Computed values

B2GP-PLYP-D3(BJ)//ωB97X-D3(BJ) run on gas-phase ion-pair formation e⁻ + WO2(OMe)2 → WO2(OMe)⁻ + OCH3⁺ (rearranged) + e⁻ (remark: not checked against measurements) finished: 0 K thermochemical limit for the reaction = 9.93 eV
r2SCAN with HSE06 band edges run on monoclinic InAl7N8 (space group Cm, #8), interstitial arsenic atom (As_i), alloy with ordered site occupancies (remark: a lower state may be missing) finished: zero-phonon line energy E_ZPL for capture of a hole by the defect with charge 0 = 2.27 eV, Franck–Condon relaxation energy on hole trapping by the 0 charge state = 0.61 eV, mean phonon energy ħω for hole capture at q = 0 = 73 meV, lower bound on the Huang–Rhys factor S for hole capture in charge state 0 = 8.4, classical barrier for nonradiative hole capture in charge state 0 = 1.12 eV, emission bandwidth at room temperature for hole capture by a center of charge 0 = 0.53 eV
r²SCAN run on amorphous InGaZnO4 of low density (5.53 g/cm³), O atom (bonded to 1 In, 1 Ga and 1 Zn; 3.92 Å from the defect) at interstitial H (charge -1; as a hydroxyl; nearest metals Ga at 2.4 Å, Zn at 2.5 Å, Ga at 2.7 Å, In at 2.9 Å and Zn at 3.0 Å) (remark: such values missed their lab check; a learned potential made the glass; metals trap two of the electrons, and in HSE06 such forms are almost never as stable as charge +1; includes a lasting rearrangement of the glass) finished: ¹⁷O quadrupolar coupling constant C_Q = 5.13 MHz, electric-field-gradient (EFG) asymmetry η = 0.48
transition-state theory on rev-vdW-DF2//r2SCAN+rVV10 run on amorphous SiO2 with 4.1 OH per nm², reaction O-[C5H13O2Si]* + Mo(NtBu)2(NMe2)2 → O-Mo(NtBu)2(NMe2)* + [C5H13O2Si]NMe2 (Mo(NtBu)2(NMe2)2 = bis(tert-butylimido)bis(dimethylamido)molybdenum) at a full inhibitor layer of trimethoxy(propyl)silane (bound by Si(nPr)(OMe)3 + H* → SiC5H13O2* + CH4O; 2.8 per nm²), less one molecule per cell,, 1.45 nm² cell, gas at 10 Pa (remark: not checked against measurements; an unconfirmed saddle; one patch of a glass that a learned potential made; the slab has a lower form; with estimated vibrations) finished: log10 of the forward rate constant from the adsorbed state (s⁻¹) at 250 °C = -14.4
RPBE//rev-vdW-DF2 run on BH3 on the (0001) surface of ruthenium (remark: the same calculation in rev-vdW-DF2 missed its lab check) finished: energy of adsorption (negative = exothermic) = -2.37 eV
PBEsol (partly with r2SCAN force constants) + T-matrix and Boltzmann transport run on zincblende GeSi, hafnium atom occupying a germanium lattice site (Hf_Ge), modeled as ordered, 1 x 10^20 uncharged defects per cm^3, with off-centering of the hafnium atom (remark: the same calculation in r2SCAN missed its lab check; from a small supercell, whose images affect the defect strongly; the real, disordered material conducts heat much less well) finished: phonon thermal conductivity at room temperature with the defect's mass mismatch but unchanged force constants = 47.9 W/m·K, LTC at room temperature with the defect modelled solely by changes in interatomic force constants = 38.3 W/m·K
r²SCAN run on amorphous In-Ga-Zn-O (In:Ga:Zn = 4:2:3), O atom (bonded to 2 In and 2 Zn; 3.08 Å from the defect) at an O vacancy holding one H (charge -1; as H on metal; the missing O was bonded to 3 In and 1 Zn; nearest metals In at 1.9 Å, In at 2.2 Å, In at 2.2 Å, In at 2.4 Å and Zn at 2.9 Å) (remark: not checked against measurements; a learned potential made the glass; it may ionize in a larger cell; metals trap two of the electrons, and in HSE06 such forms are almost never as stable as charge +1; without the cell's charged background, about 0.2 eV higher per unit of positive charge; with the core hole its sign may differ) finished: initial-state O 1s binding energy relative to the average for oxygen in the defect-free film = 0.69 eV, O 1s binding energy shift in the initial-state approximation, relative to the same atom without the defect = 0.33 eV
GGA-PBEsol run on Al3Sc (243), L12 structure, unreconstructed, vicinal to (111), second lowest-energy edge termination in PBEsol at midway chemical potentials, whose least coordinated atom is Al with 6 neighbours, with 0.33 fewer Sc atoms per period than the crystal and its terraces would have (remark: not checked against measurements) finished: E_surf (chemical potentials midway between the pure elements' limits) = 1.7 J m-2